Ta2Ni2GeSi (Pmc21), (110) surface, 9.8 Å film by BEEF-vdW (remark: doubtful: it includes the strain energy of another functional's geometry) → surface formation energy 2.53 J m⁻²
Hf₅Zn₃ intermetallic (P4/mmm, #123), (110) facet, 11.3 Å film by r2SCAN meta-GGA → surface formation energy 2.01 J m⁻²
As1 Se3 Tl3(112̄0) (R3m, #160), 14.7 Å film by r2SCAN meta-GGA → surface formation energy 0.24 J m⁻²
SrGa2Si2 (P-3m1), (11-20) surface, 8.4 Å film by MS-PBEl (remark: doubtful: it includes the strain energy of another functional's geometry) → surface formation energy 0.58 J m⁻²
Rh₃Ni₂CuAl₆ intermetallic (C2/m, #12), (001) facet, 12.4 Å film by r2SCAN meta-GGA → surface formation energy 1.71 J m⁻²
In3 P1 Sb2(010) (Cm, #8), 20.1 Å film by r2SCAN meta-GGA → surface formation energy 0.49 J m⁻²
TiRuCoAl (F-43m), (110) surface, 8.3 Å film by r²SCAN+rVV10 → surface formation energy 3.03 J m⁻²
Ag₃O₄ (silver oxide) (P2₁/c, #14), (010) facet, 13.8 Å film by DFT (PBEsol) → surface formation energy 1.06 J m⁻²
Ca₂BiF (calcium bismuth fluoride) (P2₁/c, #14), (001) facet, 6.9 Å film by HISS (remark: doubtful: it includes the strain energy of another functional's geometry) → surface formation energy 0.40 J m⁻²
IrPt8 (I4/mmm), (110) surface, 17.6 Å film by DFT (PBEsol) → surface formation energy 2.19 J m⁻²
Pd2AsTe (P21/c), (100) surface, 8.1 Å film by HSE12s (remark: doubtful: it includes the strain energy of another functional's geometry) → surface formation energy 0.27 J m⁻²
CsVSSe2 (P-1), (100) surface, 10.9 Å film by DFT (PBEsol) → surface formation energy 0.26 J m⁻²
Zr2CuSi4 (Cmcm), (001) surface, 9.2 Å film by DFT (PBEsol) → surface formation energy 2.02 J m⁻²
Sr₂HgGe (strontium mercury germanide) (Fm3̄m, #225), (110) facet, 5.5 Å film by PET-OMAD-S (machine-learned potential) → surface formation energy 0.48 J m⁻²
L21 TiMn₂Al(110), 4.2 Å film by TM (remark: doubtful: it includes the strain energy of another functional's geometry) → surface formation energy 2.56 J m⁻²
D019 WIr₃(0001), 6.6 Å film by r2SCAN meta-GGA → surface formation energy 2.74 J m⁻²
YRuO₃ (yttrium ruthenium oxide) (Pnma, #62), (100) facet, 8.7 Å film by HSE06 hybrid DFT (remark: doubtful: it includes the strain energy of another functional's geometry) → surface formation energy 1.58 J m⁻²
ZrAg₂ intermetallic (I4/mmm, #139), (100) facet, 5.3 Å film by HSE06 hybrid DFT (remark: doubtful: it includes the strain energy of another functional's geometry) → surface formation energy 1.53 J m⁻²
MoNi₂Cu intermetallic (P4/mmm, #123), (110) facet, 5.5 Å film by DFT (PBEsol) → surface formation energy 2.65 J m⁻²
Pb5Se2Te3 (Immm), (100) surface, 8.9 Å film by WC (remark: doubtful: it includes the strain energy of another functional's geometry) → surface formation energy 0.38 J m⁻²
Rh₄PdGa₅ intermetallic (P4/mmm, #123), (101) facet, 11.6 Å film by DFT (PBEsol) → surface formation energy 2.07 J m⁻²
Pb3 S2 Te1(010) (C2/c, #15), 19.5 Å film by BLYP (remark: doubtful: it includes the strain energy of another functional's geometry) → surface formation energy 0.13 J m⁻²
LiSrBi (P4/nmm), (100) surface, 7.2 Å film by r2SCAN meta-GGA → surface formation energy 0.70 J m⁻²
Au₂In₂SnBi intermetallic (R3m, #160), (112̄0) facet, 4.6 Å film by DFT (PBEsol) → surface formation energy 0.60 J m⁻²